Calculated properties

Compound	Space group	Case	Theory	Remark	Result
sinoite (disilicon dinitride oxide)	-	point defect Al_Si, spin magnetic moments of 1 and 0 μB in charge states 0 and -1, respectively	HISS	the carrier changes its orbital on the way; such barriers missed their lab check, and real ones can be far lower	nonradiative hole capture barrier in the Marcus approximation, charge state -1 before capture 0.00 eV
m-hafnium(IV) oxide	-	point defect S_O, at the O site with 3 Hf neighbors (average distance 2.08 Å), spin moment 1 μB in the +3 charge state and 0 μB in the +2 charge state	r²SCAN	it has rearranged away from the named sites; one charge is never the lowest (negative U); the host also self-traps holes; from an extrapolated curve; such barriers missed their lab check, and real ones can be far lower	nonradiative hole capture barrier in the Marcus approximation, charge state +2 before capture 0.16 eV
α-quartz silicon(IV) oxide	-	point defect Pt_i, spin magnetic moments of 1 and 0 μB in charge states +1 and 0, respectively	DD-r²SCAN	such barriers missed their lab check, and real ones can be far lower	ΔEb for e⁻ capture (Marcus), initial charge state +1 1.40 eV; nonradiative hole capture barrier in the Marcus approximation, charge state 0 before capture 2.03 eV
4H-SiC	P63mc	O on C's site, on the hexagonal site of C, net spin 0 μB at charge +2 and 1 μB at charge +1	DD-r²SCAN	other motions may carry the capture; the carrier moves to other atoms on the way, and a lower barrier may exist; such barriers missed their lab check, and real ones can be far lower	ΔEb for e⁻ capture (Marcus), initial charge state +2 0.15 eV
β-trisilicon tetranitride	P6_3/m	point defect Ir_Si, spin magnetic moments of 2 and 1 μB in charge states -1 and -2, respectively	HSE06	the spin is unsure; the carrier changes its orbital on the way; such barriers missed their lab check, and real ones can be far lower	ΔEb for e⁻ capture (Marcus), initial charge state -1 0.29 eV
wurtzite gallium mononitride	P6_3mc	nearest-neighbor V_Ga–B_Ga pair, spin magnetic moments of 2 and 1 μB in charge states -1 and -2, respectively	DD-r²SCAN	such barriers missed their lab check, and real ones can be far lower	ΔEb for e⁻ capture (Marcus), initial charge state -1 0.35 eV; nonradiative hole capture barrier in the Marcus approximation, charge state -2 before capture 0.91 eV
elemental silicon-I	-	nearest-neighbor V_Si–Sn_Si pair, spin magnetic moments of 2 and 1 μB in charge states 0 and -1, respectively	HSE06	it has rearranged away from the named sites; the spin is unsure; such barriers missed their lab check, and real ones can be far lower	ΔEb for e⁻ capture (Marcus), initial charge state 0 0.81 eV; nonradiative hole capture barrier in the Marcus approximation, charge state -1 before capture 2.04 eV
sapphire (aluminum(III) oxide)	-	point defect V_Al, spin magnetic moments of 3 and 2 μB in charge states +2 and +1, respectively	DD-r²SCAN	the same atoms are lower as another defect; such barriers missed their lab check, and real ones can be far lower	nonradiative hole capture barrier in the Marcus approximation, charge state +1 before capture 0.00 eV